| formula | space group | method | remark | theoretical gap of one spin [eV] |
|---|---|---|---|---|
| Dy$_{6}$SbO$_{12}$ | No. 148 | HSE06 | 4f levels left out | 5.73 |
| PuCu$_{2}$Rb$_{3}$Cl$_{9}$ | No. 12 | HSE06 | - | 4.83 |